Simulation summary

B20 PtAl by r2SCAN → minimum site-exchange energy of two unlike atoms 3.29 eV
Ac2InTe in Cmcm by r2SCAN → minimum site-exchange energy of two unlike atoms 0.84 eV
K2AuBi in Cmcm by r2SCAN → minimum site-exchange energy of two unlike atoms 0.96 eV
stannite Cu2BeSnS4 by r2SCAN → minimum site-exchange energy of two unlike atoms 0.27 eV
211 MAX phase Zr2AlC by r2SCAN → minimum site-exchange energy of two unlike atoms 3.15 eV
Tb2SnTe in I41/amd by HSE06 → minimum site-exchange energy of two unlike atoms 0.31 eV
NiPtGa in C2/m by r2SCAN → minimum site-exchange energy of two unlike atoms 0.28 eV
MgZn2P2 in P-3m1, elements: metals by r2SCAN → minimum site-exchange energy of two unlike atoms 1.07 eV